First-principles data

Bi(HSeO3)(SeO3) (space group Cc) | r2SCAN+rVV10 | bulk modulus B 27 GPa
tetragonal Ru3AlSi2 (ruthenium aluminum silicide) (space group P4/mmm, #123) | r2SCAN | interband contribution to ε_2 at 3 eV 14 | interband contribution to ε_2 at 5 eV 7.8
tetragonal intermetallic CaZn2Sn2 (space group P4/nmm, #129) | r2SCAN | DOS at the Fermi level (SOC included) 0.20 per eV per atom
orthorhombic Pb2(HF2)F3 (space group Cmcm, #63) | HSE06 | calculated direct band gap 5.47 eV | calculated band gap including spin-orbit coupling 4.97 eV | calculated lowest direct bandgap including spin-orbit interaction 4.97 eV
LaScAgZn (space group F-43m) | r2SCAN (remark: metallic, and in good metals electrons carry most of the heat) | bulk-to-shear modulus ratio 3.27 | longitudinal sound velocity 3.80 km/s | sound velocity v_T (shear mode) 1.77 km/s | average sound speed v_avg 1.99 km/s | Θ_D 207 K | minimum lattice thermal conductivity 0.50 W m⁻¹ K⁻¹
triclinic GaC3H7S2 (space group P-1, #2) | r2SCAN+rVV10 | m_e* 0.80 m₀
trigonal Sr3Au6Sn2Si (strontium gold tin silicide) (space group P-3m1, #164) | r2SCAN | spectral width of the hyperbolic regime 0.00 eV | average interband contribution to Im(ε) in the 800–2500 nm range 27
monoclinic C5H9N3 (space group P21/c, #14) | r2SCAN+rVV10 | dE_g/dP -60.3 meV/GPa | calculated dE_g/d ln V 0.90 eV | calculated direct-gap volume deformation potential a_V 0.85 eV | bulk modulus (K) 14.9 GPa
hexagonal intermetallic TaPtCu (space group P-6m2, #187) | r2SCAN | formation energy from the elements -0.41 eV/atom
trigonal BaCrOsO6 (barium chromium osmium oxide) (space group P312, #149) | r2SCAN | V_zz at the Ba nucleus -5.21 ×10²¹ V/m² | Ba quadrupolar asymmetry parameter η_Q 0.00 | absolute value of the nuclear quadrupole coupling constant of barium 29.7 MHz | highest NQR transition frequency for Ba 14.9 MHz | V_zz at the Cr nucleus -1.85 ×10²¹ V/m² | Cr quadrupolar asymmetry parameter η_Q 0.00
monoclinic Tl3AcU2Te6 (thallium actinium uranium telluride) (space group C2/m, #12) | r2SCAN+rVV10 | Bader partial charge averaged over Tl sites 0.48 e | Bader partial charge averaged over Ac sites 1.86 e | Bader partial charge averaged over U sites 1.69 e | Bader partial charge averaged over Te sites -1.12 e
monoclinic MgHf2Nb3N6 (magnesium hafnium niobium nitride) (space group C2/m, #12) | r2SCAN | reflectivity for light of wavelength 450 nm 52 % | reflectivity for light of wavelength 550 nm 52 % | reflectivity for light of wavelength 633 nm 64 % | reflectivity for light of wavelength 650 nm 65 %